{"formula": "tetragonal Cd2SiO4", "sg": "I-42d, #122", "xc": "MS-B86bl", "calculated bandgap [eV]": 1.91}
{"formula": "monoclinic YSc2Rh3Ni6", "sg": "C2/m, #12", "xc": "HSE06 hybrid DFT", "remark": "doubtful: it relaxed to a cell whose proportions differ from the given one's by over 8%", "calculated bandgap [eV]": 0.00}
{"formula": "Na2Be2PAs", "sg": "P-6m2", "xc": "SOGGA11-X", "calculated bandgap [eV]": 3.61}
{"formula": "rhombohedral HfCuPd3Zn", "sg": "R3m, #160", "case": "same cell size and shape as HfMn3CuZn", "xc": "HSE03+SOC", "calculated bandgap [eV]": 0.00}
{"formula": "Zn3Cd2In2S8", "sg": "F222", "case": "-3.6% biaxial strain in the (001) plane, other dimensions held", "xc": "r2SCAN meta-GGA", "calculated bandgap [eV]": 1.93}
{"formula": "cubic CaMgLaAg", "sg": "F-43m, #216", "xc": "r2SCAN+rVV10", "calculated bandgap [eV]": 0.00}
{"formula": "GeSi3", "sg": "Pmm2", "xc": "HSE06 hybrid DFT", "calculated bandgap [eV]": 0.84}
{"formula": "triclinic Ta2MoWS8", "sg": "P1, #1", "xc": "optB88-vdW", "remark": "doubtful: the cells may differ in a second way, such as a distortion that only some of them made, so their differences needn't come from the stated change", "calculated bandgap [eV]": 0.00}
{"formula": "tetragonal BeCdSe2", "sg": "P-4m2, #115", "xc": "HSE06 hybrid DFT", "calculated bandgap [eV]": 2.49}
{"formula": "monoclinic LuHf3Pd4", "sg": "Cm, #8", "xc": "r2SCAN+SOC", "calculated bandgap [eV]": 0.00}
{"formula": "MgCd2O3", "sg": "Cc", "xc": "DD-r2SCANH", "calculated bandgap [eV]": 2.76}
{"formula": "orthorhombic Cs2MgIBr3", "sg": "Immm, #71", "xc": "GW (G0W0 from HSE06)", "calculated bandgap [eV]": 5.86}
{"formula": "pyrophyllite dehydroxylate (Al2Si4O11)", "case": "+1.5% [010] uniaxial strain, lateral dimensions fixed", "xc": "DD-r2SCANH", "calculated bandgap [eV]": 8.79}
{"formula": "Mg3HgS4", "sg": "P-43m", "case": "+2% biaxial strain in the (110) plane", "xc": "HSE06 hybrid DFT", "calculated bandgap [eV]": 2.78}
{"formula": "Sc2ZnIn", "sg": "Fm-3m", "xc": "HSE06 hybrid DFT", "calculated bandgap [eV]": 0.00}
{"formula": "tetragonal ordered Hg0.5Zn0.5Se", "sg": "P-4m2, #115", "case": "at 4.5 GPa", "xc": "DFT (PBEsol)", "remark": "doubtful: the gap is so narrow that the bands may be crossed or inverted", "calculated bandgap [eV]": 0.04}
{"formula": "rhombohedral Mg2In3", "sg": "R-3m, #166", "xc": "HISS", "calculated bandgap [eV]": 0.00}
{"formula": "orthorhombic LaYNi8Ge2", "sg": "Immm, #71", "xc": "HSE06 hybrid DFT", "calculated bandgap [eV]": 0.00}
{"formula": "tetragonal SrYNO", "sg": "P4/mmm, #123", "xc": "HSE06 hybrid DFT", "calculated bandgap [eV]": 1.56}
{"formula": "monoclinic MgCdTeS", "sg": "Pm, #6", "xc": "HSE06 hybrid DFT", "calculated bandgap [eV]": 1.90}
{"formula": "tetragonal Cr2Tl", "sg": "I4/mmm, #139", "xc": "HSE06 hybrid DFT", "calculated bandgap [eV]": 0.00}
{"formula": "trigonal NbW5", "sg": "P-3m1, #164", "xc": "HSE06 hybrid DFT", "calculated bandgap [eV]": 0.00}
{"formula": "monoclinic In4NSb2As", "sg": "Pm, #6", "xc": "HSEsol", "calculated bandgap [eV]": 0.00}
{"formula": "monoclinic Cu4Hg2SiGeS8", "sg": "Pm, #6", "case": "+1% uniaxial deformation along [100]", "xc": "HSE06 hybrid DFT", "calculated bandgap [eV]": 1.45}
{"formula": "monoclinic Pd4InGaAl4", "sg": "C2/m, #12", "case": "at 6 GPa", "xc": "HISS", "calculated bandgap [eV]": 0.00}
{"formula": "tetragonal CaAl2Ga4", "sg": "I4/mmm, #139", "case": "same cell size and shape as CaMg2Ga4", "xc": "HSE06 hybrid DFT", "calculated bandgap [eV]": 0.00}
{"formula": "NbVFe2Sb2", "sg": "P-4m2", "xc": "HSE06 hybrid DFT", "calculated bandgap [eV]": 1.25}
{"formula": "orthorhombic NiSnSb", "sg": "Pmn21, #31", "xc": "HSE12s", "calculated bandgap [eV]": 0.00}
{"formula": "CaAg4P2", "sg": "Cmmm", "case": "-1.6% biaxial strain in the (001) plane", "xc": "HSE06 hybrid DFT", "calculated bandgap [eV]": 0.00}
{"formula": "Ag2La3In", "sg": "P4/mmm", "case": "on the lattice of Mg2La3In", "xc": "DFT (PBEsol)", "calculated bandgap [eV]": 0.00}
{"formula": "monoclinic MgCd2ZnSO3", "sg": "Pm, #6", "case": "+1.6% [010] uniaxial strain, lateral dimensions fixed", "xc": "HSE12s", "calculated bandgap [eV]": 1.96}
{"formula": "tetragonal VRu2Si", "sg": "P4/mmm, #123", "xc": "rev-vdW-DF2", "calculated bandgap [eV]": 0.00}